Calculated properties

[r²SCAN+rVV10] short-circuited TiN(111)/Al0.67Sc0.33N(0001)/TiN(111) capacitor with a wurtzite film and Ti-terminated electrodes, 8 cation planes thick, ordered alloy with zigzag chains of the rarer cation, rock-salt TiN strained to fit the film, abrupt single-domain model, with Sc in place of all the outermost cations at its top interface (remark: not checked against measurements; the electrode is strained by up to 5.6%): Eup − E_down per unit area = 0.46 J/m2
[optB88-vdW//rev-vdW-DF2] SiH3N(CH3)2 adsorbed on Si-terminated tetragonal WSi2(112) precovered with 12.9 O per nm², 1.24 nm² cell (remark: the same calculation in rev-vdW-DF2 missed its lab check on clean surfaces; the surface itself rearranges; may include a further rebuilding of the surface): E_ads (negative if bound) = -1.63 eV, adsorption energy penalty vs. the clean surface (positive = weaker binding) = -0.30 eV
[LAK on r²SCAN geometries] a-InGaZnO4 (low density, 5.53 g/cc), In atom (neighbours O at 2.11, 2.14, 2.18 and 2.24 Å; H at 1.85 Å; nearest metal Zn at 2.82 Å; 1.85 Å from the defect) at an O vacancy holding one H (charge 0; as H on metal; the missing O was bonded to 2 In and 1 Ga; nearest metals In at 1.7 Å, In at 2.1 Å, Ga at 2.9 Å, Zn at 3.0 Å and Ga at 3.1 Å) (remark: a learned potential made the glass; it may ionize in a larger cell; this form is never the stable one in HSE06): s-projected atomic spin population (PAW sphere) = -0.002 electrons, p-orbital spin population in the atom's PAW sphere = 0.020 electrons, d-orbital spin population in the atom's PAW sphere = 0.013 electrons
[r2SCAN] Ir (Fm-3m), cleavage through a sheet of interstitial H in the (111) plane, 31.27 H per nm² or 2 per primitive cell of the plane, neutral cell, cut between atomic planes 2.22 Å apart (remark: the guests by themselves already part the crystal): tensile stress across the cleavage plane when rigidly opened by 2.2 Å = 0.20 GPa
[r2SCAN] amorphous mixed oxide of indium, gallium and zinc in the atomic proportions 1:1:2, Zn atom (bonded to 4 O; 3.02 Å from the defect) at interstitial H (charge -1; as a hydroxyl; nearest metals Ga at 2.3 Å, Zn at 2.5 Å, Ga at 2.5 Å, Ga at 2.8 Å and Zn at 3.0 Å) (remark: such values missed their lab check; a learned potential made the glass; metals trap two of the electrons, and in HSE06 such forms are almost never as stable as charge +1; includes a lasting rearrangement of the glass; the sign means little, as η is near 1): ⁶⁷Zn NMR quadrupolar coupling parameter C_Q = -23.2 MHz, quadrupolar asymmetry = 0.96
[LAK on r²SCAN geometries] amorphous Ga-Zn oxide (Ga:Zn = 2:1), Zn atom (bonded to 4 O; 3.81 Å from the defect) at an O vacancy (charge 0; the missing O was bonded to 2 Ga and 1 Zn; nearest metals Ga at 1.7 Å, Zn at 1.7 Å, Ga at 2.4 Å, Ga at 3.2 Å and Ga at 3.5 Å) (remark: such values missed their lab check; a learned potential made the glass): ⁶⁷Zn NMR quadrupolar coupling parameter C_Q = 17.0 MHz
[PBEsol on rescaled r²SCAN geometries] SiTa2 (I4/mcm), freestanding 0.39 nm thick membrane with (101) surface orientation, made, 6 atomic layers, Ta termination top and bottom, bulk-truncated d12(Ta–Si) = 0.34 Å: N(EF) = 0.975 states/(eV atom)
[r²SCAN-D4//ωB97X-D3(BJ)] gas-phase ligand exchange between InF3 and SiH2Cl2 to form InHF2 and SiHCl2F (remark: not checked against measurements): enthalpy change of the reaction at 298 K = -129.9 kJ/mol